DFT results

MnAgF6 (R-3); DFT-PBEsol; nearest-neighbor distance averaged over all atoms: 1.852 Å; lattice parameter c: 13.96 Å; mean distance between the manganese site and the 6 closest atoms: 1.798 Å
Ta5Pd2 (I4/mmm), +2.4% biaxial strain in the (001) plane, other dimensions held; DFT-r2SCAN; nearest-neighbor distance averaged over all atoms: 2.812 Å; shortest center-to-vertex distance in the Pd coordination polyhedron: 2.754 Å; first-shell Pd bond distance (max.): 3.364 Å
hafnium trisulfide (P2_1/m), +1.8% shear strain between [100] and [010]; HSE06+D3; nearest-neighbor distance averaged over all atoms: 2.312 Å; shortest center-to-vertex distance in the S coordination polyhedron: 2.056 Å; first-shell S bond distance (max.): 2.696 Å
TiV2Mo (Fm-3m), on the lattice of TiNb2Mo; DFT-r2SCAN (remark: doubtful); nearest-neighbor distance averaged over all atoms: 2.804 Å; mean distance between the vanadium site and the 8 closest atoms: 2.804 Å
Pb2CdSnTe4 (R3m), +2% uniaxial strain along [0001], other dimensions held; DFT-r2SCAN; nearest-neighbor distance averaged over all atoms: 3.116 Å; shortest center-to-vertex distance in the Pb coordination polyhedron: 3.175 Å; first-shell Pb bond distance (max.): 3.388 Å
ordered ZnS0.2Te0.8 (R3m), +1.12% shear strain between [11-20] and [0001]; DFT-HSE06; nearest-neighbor distance averaged over all atoms: 2.561 Å; shortest center-to-vertex distance in the Zn coordination polyhedron: 2.348 Å; first-shell Zn bond distance (max.): 2.656 Å
LiLuAg2P2 (P-3m1), on the lattice of LiLaAg2P2; DFT-HSE06; nearest-neighbor distance averaged over all atoms: 2.675 Å; mean distance between the lutetium site and the 6 closest atoms: 2.951 Å
NaLiCdO2 (C2/m), +2.25% biaxial strain in the (001) plane, other dimensions held; DFT-HSE06; nearest-neighbor distance averaged over all atoms: 2.070 Å; shortest center-to-vertex distance in the Cd coordination polyhedron: 2.147 Å; first-shell Cd bond distance (max.): 2.171 Å
Zr2Nb2CO3 (Cmmm), on the lattice of Zr2Nb2CN3; DFT-r2SCAN; nearest-neighbor distance averaged over all atoms: 2.215 Å; mean distance between the oxygen site and the 6 closest atoms: 2.291 Å
CdCuSb2 (Amm2), on the lattice of AuCuSb2; DFT-r2SCAN; nearest-neighbor distance averaged over all atoms: 2.681 Å; mean distance between the cadmium site and the 7 closest atoms: 2.772 Å
Ba3P2O2Se6 (P-3m1), on the lattice of Ba3P2O2S6; DFT-r2SCAN; nearest-neighbor distance averaged over all atoms: 2.113 Å; Se-site bond distance averaged over the first neighbor shell: 2.185 Å
Ta2TiNb3 (R-3m), on the lattice of Ta2Nb3V; DFT-r2SCAN; nearest-neighbor distance averaged over all atoms: 2.777 Å; mean distance between the titanium site and the 6 closest atoms: 2.630 Å
Cd4Mg3Se2Te5 (R3m), on the lattice of Hg4Mg3Se2Te5; DFT-r2SCAN; nearest-neighbor distance averaged over all atoms: 2.736 Å; mean distance between the cadmium site and the 4 closest atoms: 2.793 Å
Li2GaBSe4 (I-4), on the lattice of Li2GaBS4; DFT-r2SCAN; nearest-neighbor distance averaged over all atoms: 2.140 Å; Se-site bond distance averaged over the first neighbor shell: 2.014 Å
CaAgO2 (P4/mmm), on the lattice of SrAgO2; DFT-PBEsol; nearest-neighbor distance averaged over all atoms: 2.230 Å; mean distance between the calcium site and the 8 closest atoms: 2.671 Å
ordered In0.25Ga0.75P0.75Sb0.25 (P3m1), on the lattice of InGa3As3Sb; DFT-r2SCAN; nearest-neighbor distance averaged over all atoms: 2.493 Å; mean distance between the phosphorus site and the 4 closest atoms: 2.527 Å
IrAg2CuAl4 (P3m1), +1.6% uniaxial strain along [11-20], other dimensions held; DFT-r2SCAN; nearest-neighbor distance averaged over all atoms: 2.552 Å; shortest center-to-vertex distance in the Cu coordination polyhedron: 2.448 Å; first-shell Cu bond distance (max.): 2.935 Å
Hf2Si (I4/mcm), +2.4% biaxial strain in the (001) plane, other dimensions held; DFT-r2SCAN; nearest-neighbor distance averaged over all atoms: 2.759 Å; shortest center-to-vertex distance in the Hf coordination polyhedron: 2.846 Å; first-shell Hf bond distance (max.): 3.586 Å
cobalt arsenic sulfide (Pmn2_1), +3.6% shear strain between [010] and [001]; DFT-r2SCAN; nearest-neighbor distance averaged over all atoms: 2.264 Å; shortest center-to-vertex distance in the S coordination polyhedron: 2.220 Å; first-shell S bond distance (max.): 2.347 Å
Nb6InSn (Pm-3), +2% uniaxial strain along [001], other dimensions held; DFT-r2SCAN; nearest-neighbor distance averaged over all atoms: 2.707 Å; shortest center-to-vertex distance in the Sn coordination polyhedron: 2.972 Å; first-shell Sn bond distance (max.): 2.993 Å
ordered CaGe2As0.5P1.5 (Pm), +2.25% shear strain between [010] and [001]; r²SCAN+rVV10; nearest-neighbor distance averaged over all atoms: 2.570 Å; shortest center-to-vertex distance in the Ca coordination polyhedron: 2.853 Å; first-shell Ca bond distance (max.): 2.979 Å
3R-copper(I) aluminate, +1.5% biaxial strain in the (10-10) plane, other dimensions held; DFT-r2SCAN; nearest-neighbor distance averaged over all atoms: 1.900 Å; shortest center-to-vertex distance in the O coordination polyhedron: 1.897 Å; first-shell O bond distance (max.): 1.925 Å
ordered AlSI0.5Br0.5 (Cm), +2.4% shear strain between [010] and [100]; HSE06+D3; nearest-neighbor distance averaged over all atoms: 2.310 Å; shortest center-to-vertex distance in the S coordination polyhedron: 2.304 Å; first-shell S bond distance (max.): 2.311 Å
Li2BeGeSe4 (I-4), on the lattice of Li2BeSiSe4; DFT-r2SCAN; nearest-neighbor distance averaged over all atoms: 2.316 Å; mean distance between the germanium site and the 4 closest atoms: 2.360 Å